DFT results

Formula & Symmetry & System & Functional & Remark & Ionization energy [eV] & experiment \\
\hline
(100) Al$_{6}$P$_{3}$As$_{2}$Sb surface & C2 & 18.0 Å thick film & HSE03 & - & 5.62 & - \\
monoclinic HfO2 & P21/c & (001) surface, 7.8 Å film & TPSS & - & 7.19 & - \\
(110) zincblende Sn$_{0.5}$Ge$_{0.5}$ surface & - & H-capped slab of thickness 11.0 Å & GGA-PBE & - & 4.47 & - \\
Hf$_{2}$SnS$_{6}$ (hafnium tin sulfide) & C2/m & 2D sheet, 1-layer-thick film & r²SCAN & - & 6.91 & - \\
CaMg2Bi2 & P-3m1 & (11-20) surface, 9.5 Å film & r²SCAN & - & 4.26 & - \\
r-BN & - & 2D sheet, 2 monolayers & r²SCAN+rVV10 & doubtful & 6.09 & - \\
(11$\bar{2}$0) InBNP surface & R3m & 5.1 Å thick film & HSE & - & 5.38 & - \\
(0001) A-Gd$_{2}$O$_{3}$ surface & - & 6.0 Å thick film & GGA-PBE & - & 5.86 & - \\
(11$\bar{2}$0) ordered In$_{0.2}$Ga$_{0.8}$As surface & R3m & 8.1 Å thick film & HSEsol & - & 5.38 & - \\
CsRbSnBr$_{6}$ (cesium rubidium tin bromide) & F$\bar{4}$3m & (110) facet, 7.9 Å thick film & PBE+D3(BJ) & - & 6.36 & - \\
GeS$_{2}$ & P4$_{2}$/nmc & 2D sheet, 3 monolayers & r²SCAN+D3(BJ) & - & 5.92 & - \\
(11$\bar{2}$0) ordered Mg$_{0.5}$Zn$_{0.5}$Te surface & R3m & 4.4 Å thick film & PBE0@PBE & - & 6.56 & - \\
TaNbO$_{5}$ (tantalum niobium oxide) & Cm & (010) facet, 7.7 Å thick film & AM05 & - & 6.20 & - \\
Al4PAs3 & Cm & (010) surface, 4.0 Å film & r²SCAN & - & 6.01 & - \\
(010) ordered Ga$_{0.5}$Al$_{0.5}$N surface & Pmc2$_{1}$ & 16.3 Å thick film & PBE0@PBE & - & 7.11 & - \\
tetragonal BiOBr & - & 2D sheet, 3 monolayers & HSE06@PBE & - & 7.75 & BiOBr (P4/nmm): ionisation energy = 5.94 eV (as-prepared powder, UPS) \\